First-principles data

r2SCAN meta-GGA predicts that Ir1 Mg1 P1 in Pnma, #62 has a field gradient Vzz (Ir) of 14.3 ×10²¹ V/m² and a field gradient's asymmetry (Ir) of 0.98.
r2SCAN meta-GGA predicts that Ba4 In1 Ir1 in C2/c, #15 has a field gradient Vzz (Ir) of -21.9 ×10²¹ V/m², a field gradient's asymmetry (Ir) of 0.50, a quadrupole coupling size (Ir) of 432 MHz and a highest NQR line (Ir) of 225 MHz.
r2SCAN meta-GGA gives Ir1 La1 O6 Y1 in P-31c, #163 a field gradient Vzz (Ir) of 0.27 ×10²¹ V/m², a field gradient's asymmetry (Ir) of 0.89, a quadrupole coupling size (Ir) of 5.24 MHz and a highest NQR line (Ir) of 2.94 MHz.
r2SCAN meta-GGA predicts that Ir1 Pd2 Pt9 in P4/mmm, #123 has a field gradient Vzz (Ir) of 2.25 ×10²¹ V/m², a field gradient's asymmetry (Ir) of 0.00, a quadrupole coupling size (Ir) of 44.5 MHz and a highest NQR line (Ir) of 22.2 MHz.